According to r²SCAN, a Co_Ir center in SnIr [P-3m1] (site fraction 1/18) has a lattice constant a of 3.984 Å, a lattice constant c of 5.614 Å, a mean distance from the doped site to its 8 nearest neighbours of 2.668 Å and a change in volume per atom of -0.656 %.
According to MGGAC, Sn6AuPdSb2(100) surface [C2] (film thickness 17.4 Å) has a density of states within about 0.2 eV of the Fermi level of 0.365 states/eV per atom.
At the PBEsol level, Sn3Ge2Si [I-4m2] shows a formation energy of 0.07 eV/atom.
At the vdW-DF-cx level, a Mg_Ti center (site 1 of 3) in Cu3CoTi4 [P4mm] (site fraction 1/16) shows a density of states within about 0.4 eV of the Fermi level of 0.969 states/eV per atom, a spin polarisation near the Fermi level of -8.89 %, a net spin moment of the cell of 1.509 μB and a largest spin moment on one atom of 0.508 μB.
At the r²SCAN level, WYN3(001) surface [C2/c] (film thickness 8.7 Å) shows a mean distance to the nearest neighbour of 1.926 Å, a distance between the film's outermost nuclei of 7.790 Å and a shortest distance between two atoms of 1.783 Å.
According to EV93, a Sn_Ta center in Ta2CuO6 [Immm] (site fraction 1/8) (remark: doubtful: the moment doesn't fit the electron count, so bands are partly filled on this k-mesh) has a net spin moment of the cell of 2.007 μB and a largest spin moment on one atom of 0.606 μB.
According to r²SCAN, an As_Sb center in Sc2SbSe [P-6m2] (site fraction 1/12) has a lattice constant a of 4.002 Å, a lattice constant c of 6.698 Å, a mean distance from the doped site to its 6 nearest neighbours of 2.757 Å and a change in volume per atom of -0.794 %.
At the r²SCAN level, Ta substituting for Nb in Nb2O3 [C2/c] (12.5% Ta) shows a density of states within about 0.4 eV of the Fermi level of 0.240 states/eV per atom.
At the r²SCAN level, a neutral O_i center in PtScRa2O6 [Fm-3m] (40 atoms per supercell) shows a largest shift of a host atom of 0.352 Å.
At the PET-OMat-S (machine-learned potential) level, In2Zn4Zr3 [C2/m] shows a formation energy of -0.29 eV/atom.
At the r2SCAN+rVV10 level, CoNbGe(010) surface [Pnma] (film thickness 5.6 Å) shows a surface energy of 2.95 J/m2.
At the r2SCAN+rVV10 level, SnPb5Se6 [Amm2] shows a volume of 28.2 Å³/atom.
At the rev-vdW-DF2 level, a (100) film of ZrPd2Zn2 (about 11 Å thick (on the ordered crystal's own axes)) shows a density of states within about 0.2 eV of the Fermi level of 0.693 states/eV per atom.
At the HSE06 level, Ni5Ru(010) surface [Pmmn] (film thickness 3.7 Å) shows a calculated band gap of 0.00 eV.
According to MS1, a Fe_Al center in AlTa2C MAX phase (site fraction 1/8) has a density of states within about 0.4 eV of the Fermi level of 0.340 states/eV per atom, a spin polarisation near the Fermi level of -0.94 % and a largest spin moment on one atom of 2.844 μB.
At the vdW-DF level, Hf4Te3SeH4I4 [R3m] (remark: doubtful: it includes the strain energy of another functional's geometry) shows an energy of mixing from HfTeHI and HfSeHI in the R3m structure of 0.674 meV/atom.
At the HSE06 level, a Bi_Pb center in Zn3PbS4 [P-43m] (site fraction 1/4) shows a calculated widest gap near the Fermi level of 1.491 eV and a calculated gap between filled and empty levels of 0.000 eV.
At the PBEsol level, a neutral Te vacancy (site 1 of 8) in MgCd5Hg2Te8 [Pm] (32-atom cell, from the pure elements) shows a formation energy of 0.62 eV.
According to PBEsol, AlCu3La2(10-10) surface [P6_3/mmc] (film thickness 4.8 Å) has a work function of 2.53 eV.
According to PBEsol, Sr2BiSbO4BrCl [Pm] has an electron effective mass of 0.87 m_e.
At the PBEsol+DMFT level, Pt substituting for Ru in ScRuAl5 [P4/mmm] (1 in 4) shows a largest lasting moment of a d shell in the paramagnet of 0.057 μB and a largest instantaneous moment of a d shell of 1.345 μB.
At the PBEsol level, Ti9Zn3C2N [P-3m1] shows a calculated band gap of 0.00 eV.
According to optPBE-vdW, Sn2Zn2LaMg2(11-20) surface [R-3m] (film thickness 11.7 Å) has a work function of 3.85 eV.
At the rSCAN level, a neutral Va_Sr center in Al4PdPt3Sr2 [P-4m2] (30 atoms per supercell) shows a density of states within about 0.4 eV of the Fermi level of 0.440 states/eV per atom.
At the r2SCAN+rVV10 level, NbHfSe2Te2 [Cm] (remark: doubtful: the average over energy may be far from the value at the Fermi level itself, and can even change the other way) shows a density of states within about 0.4 eV of the Fermi level of 0.481 states/eV per atom.
At the HSE06 level, a (100)-oriented slab of CoGe2 (thickness ≈ 7 Å, Pt substituted for the outermost Co) shows a work function of 4.83 eV.
According to r²SCAN, a Sc_La center (site 1 of 2) in alpha-W2La2O9 (site fraction 1/4) has a substitution energy of 2.20 eV.
According to HSE06, SnHgCa(10-10) surface [P6_3mc] (film thickness 12.5 Å) has a density of states within about 0.2 eV of the Fermi level of 0.312 states/eV per atom.
According to r²SCAN, Co4ZrHf3 [R-3m] has a density of states within about 0.4 eV of the Fermi level of 0.469 states/eV per atom, a spin polarisation near the Fermi level of 63.47 % and a largest spin moment on one atom of 1.441 μB.
At the PBEsol+U level, Cr3W [Fm-3m] (remark: doubtful) shows a density of states within about 0.4 eV of the Fermi level of 0.676 states/eV per atom.
According to PET-OMAD-S (machine-learned potential), the (110) surface of BaMgH4 [Cmcm] (3.9 Å film) has a surface energy of 0.53 J/m2.
According to r²SCAN, a neutral Va_Ge center in Os7Yb4Ge6 [Im-3m] (pure-element reservoirs, 34-atom supercell) (remark: doubtful) has a formation energy of 3.18 eV.